First-principles data

Compound; Space group; Theory; Result
Be₂Cm₂GeO₇; P4̄2₁m; DFT-r2SCAN; "electron effective mass in the ab plane 0.44 m0; electron effective mass along the c axis 0.50 m0"
Li6BiP; R-3m; DFT-r2SCAN; "electron effective mass in the ab plane 0.40 m0; electron effective mass along the c axis 0.35 m0"
CaGe3Se4; Pm; r2SCAN+rVV10; "electron effective mass at 6° from the a axis 0.35 m0; electron effective mass along [010] 0.41 m0; electron effective mass in a direction tilted 6 degrees from the perpendicular to the ab plane 0.65 m0"
In₂S₃; I4₁md; r2SCAN+rVV10; "electron effective mass in the ab plane 0.31 m0; electron effective mass along the c axis 0.32 m0"